{"formula": "α-quartz GeO2", "sg": "P3121", "case": "B on Ge's site, charge +1, spin 1, about C1 symmetry, nucleus: Ge with 4 O at 1.72 to 1.83 Å, 4.13 Å from the atom with the most spin", "xc": "PBEsol on HSE06 geometries", "remark": "a lower, rearranged state exists", "⁷³Ge quadrupolar coupling constant [MHz]": -30.7, "net unpaired spin inside the atomic Voronoi polyhedron [electrons]": -0.005}
{"formula": "α-alumina", "sg": "R-3c", "case": "(Ge_Al + V_Al) complex, charge +1, spin 3/2, about C3 symmetry, nucleus: Ge with 6 O at 1.86 to 1.94 Å, part of the defect, 3.82 Å from the atom with the most spin", "xc": "HSE", "remark": "a state with opposed spins is lower; the ground state is unsure", "⁷³Ge quadrupolar coupling constant [MHz]": -6.17, "quadrupolar asymmetry parameter η_Q": 0.00, "net unpaired spin inside the atomic Voronoi polyhedron [electrons]": 0.000, "local p-channel spin population (PAW-sphere projection) [electrons]": -0.001}
{"formula": "α-quartz SiO2", "sg": "P3221", "case": "Ge on Si's site next to interstitial O, charge +1, spin 1/2, about C1 symmetry, nucleus: Ge with 4 O at 1.69 to 1.93 Å, part of the defect, 1.93 Å from the atom with the most spin", "xc": "PBEsol on HSE06 geometries", "⁷³Ge quadrupolar coupling constant [MHz]": -78.5, "net unpaired spin inside the atomic Voronoi polyhedron [electrons]": -0.002}